Simulation summary

crystal  space group  case  theory  result
ordered Ta₀.₅Nb₀.₅Mo₃  P4/mmm  (100)-plane biaxial strain: +1%  r²SCAN  c-axis length 6.435 Å; density 10.82 g cm⁻³; avg. NN distance rNN 2.748 Å; distance from niobium to the closest atom in its first coordination shell 2.749 Å; first-shell Nb bond distance (max.) 2.782 Å; out-of-plane strain normal to (100) -0.936 %
AgAlCaTe₃  P1  -  r²SCAN  density 4.878 g cm⁻³; avg. NN distance rNN 2.737 Å; unit-cell parameter a 4.286 Å; unit cell dimension b 6.953 Å; c-axis length 7.244 Å; average Ca-site bond length (4 nearest neighbors) 3.113 Å